hexagonal cobalt (space group No. 194), freestanding 1.34-nm-diameter nanowire oriented along the [0001] direction, periodic cell containing 54 atoms | PBEsol (remark: a lower magnetic state may have been missed) | density of states at the Fermi level: 0.786 states/(eV atom)
TaC (space group Fm-3m), free-standing 0.64 nm thick (111) film, 5 atomic layers, both faces Ta-terminated | RPBE on rescaled r2SCAN geometries | density of states at the Fermi level: 0.600 states/(eV atom)
tetragonal copper dialuminide (space group No. 140), substrate-free layer, 1.12 nm thick, parallel to the (101) plane, 18 atomic planes, both surfaces ending in Al 0.34 Å above the adjacent Cu plane as cut, ordered O overlayer adsorbed on the upper surface at a coverage of 4.3 atoms nm⁻² | r2SCAN | density of states at the Fermi level (per atom of the conductor): 0.335 states/(eV atom)
Rh (space group Fm-3m), randomly placed Ru atoms on Rh sites, 25.0 per 100 lattice sites | LDA on PBEsol geometries | density of states at the Fermi level: 1.1 states/(eV atom)
cubic tantalum nitride (space group No. 225), substrate-free layer, 0.88 nm thick, parallel to the (100) plane, 4-layer slab | r2SCAN | density of states at the Fermi level: 0.370 states/(eV atom)
cubic scandium trialuminide (space group No. 221), titanium atoms randomly occupying scandium lattice sites, 12% of Sc sites, equivalent to 2.9 per 100 total lattice sites | PBEsol | density of states at the Fermi level: 0.33 states/(eV atom)
RuAl (space group Pm-3m), randomly placed Ge atoms on Al sites, 11.8 per 100 lattice sites, or 24% of the Al sites | r2SCAN on PBEsol geometries | density of states at the Fermi level: 0.69 states/(eV atom)
cubic ruthenium monosilicide (space group No. 221), freestanding 0.87-nm-diameter nanowire oriented along the [111] direction, 24 atoms per unit cell, composition Ru$_{12}$Si$_{12}$ | RPBE on rescaled r2SCAN geometries | density of states at the Fermi level: 0.740 states/(eV atom)
hexagonal osmium (space group No. 194), substrate-free layer, 3.01 nm thick, parallel to the (11$\bar{2}$0) plane, 22-layer slab | PBEsol on rescaled r2SCAN geometries (remark: functionals differ widely on its moments) | density of states at the Fermi level: 0.810 states/(eV atom)
Mo (space group Im-3m), randomly placed Rh atoms on Mo sites, 12.0 per 100 lattice sites | LDA on PBEsol geometries | density of states at the Fermi level: 0.80 states/(eV atom)
cubic Al$_2$Sc (space group No. 227), substrate-free layer, 1.16 nm thick, parallel to the (110) plane, 9-atomic-layer slab with two Al-terminated surfaces | PBEsol on rescaled r2SCAN geometries | density of states at the Fermi level: 0.666 states/(eV atom)
cubic aluminum (space group No. 225), sulfur atoms randomly occupying aluminum lattice sites, defect-to-lattice-site ratio 12.0:100 | PBEsol (remark: the lattice partly rebuilt itself on relaxing; a cell changed shape, which a film might not allow) | density of states at the Fermi level: 0.37 states/(eV atom)
trigonal Al$_3$Ni$_2$ (space group No. 164), O atoms randomly occupying interstitial sites, 3.0 per 100 lattice sites, begun near sites of Ni, with those atoms pushed between the sites instead | PBEsol (remark: not fully relaxed) | density of states at the Fermi level: 0.31 states/(eV atom)
Nb3Al (space group Pm-3n), free-standing 0.46 nm diameter [110] nanowire, 7 atoms per repeat, as Al2Nb5 | RPBE on rescaled r2SCAN geometries | density of states at the Fermi level: 0.824 states/(eV atom)
cubic AlOs (space group No. 221), substrate-free layer, 0.85 nm thick, parallel to the (110) plane, 4-layer slab | PBEsol + non-self-consistent spin-orbit coupling on rescaled r2SCAN geometries | density of states at the Fermi level: 0.799 states/(eV atom)
orthorhombic dinickel silicide (space group No. 62), freestanding 0.81-nm-diameter nanowire oriented along the [100] direction, 24 atoms per unit cell, composition Ni$_{16}$Si$_8$ | r2SCAN (remark: partly reconstructed from the ideal cut) | density of states at the Fermi level: 0.396 states/(eV atom)
hexagonal rhenium (space group No. 194), substrate-free layer, 1.78 nm thick, parallel to the (0001) plane, 8-layer slab | RPBE on rescaled r2SCAN geometries | density of states at the Fermi level: 0.592 states/(eV atom)
Nb (space group Im-3m), free-standing 2.05 nm diameter [100] nanowire, 60 atoms per repeat | PBEsol on rescaled r2SCAN geometries | density of states at the Fermi level: 1.17 states/(eV atom)
cubic cobalt monosilicide (space group No. 198), N atoms randomly occupying interstitial sites, 3.1 for every 100 sites of the host lattice, starting from ferromagnetic order | r2SCAN on PBEsol geometries (remark: this functional tends to overestimate metals' moments) | density of states at the Fermi level: 0.21 states/(eV atom)
trigonal ditantalum nitride (space group No. 164), copper atoms randomly occupying tantalum lattice sites, 18% of Ta sites, equivalent to 12.1 per 100 total lattice sites | LDA on PBEsol geometries | density of states at the Fermi level: 0.38 states/(eV atom)
cubic osmium monosilicide (space group No. 221), substrate-free layer, 0.62 nm thick, parallel to the (110) plane, 3-layer slab | PBEsol on rescaled r2SCAN geometries | density of states at the Fermi level: 0.610 states/(eV atom)
cubic AlPt (space group No. 198), substrate-free layer, 0.73 nm thick, parallel to the (100) plane, film of 6 atomic layers, two mixed Al/Pt surfaces cut 0.92 Å above the underlying Al/Pt layer, top surface covered with an ordered hydrogen adlayer of 4.2 atoms nm⁻² | PBEsol on rescaled r2SCAN geometries | density of states at the Fermi level (per atom of the conductor): 0.294 states/(eV atom)
RhAl (space group Pm-3m), randomly placed Si atoms on Al sites, 6.1 per 100 lattice sites, or 12% of the Al sites | LDA on PBEsol geometries | density of states at the Fermi level: 0.49 states/(eV atom)
orthorhombic titanium disilicide (space group No. 70), substrate-free layer, 1.24 nm thick, parallel to the (010) plane, shortest axis: a, longest axis: c, atomic layers: 18, termination: Si on both faces (cut 0.72 Å above the next Ti layer), top-face adsorbate: ordered Cl, coverage: 4.9 atoms/nm² | RPBE on rescaled r2SCAN geometries | density of states at the Fermi level (per atom of the conductor): 0.420 states/(eV atom)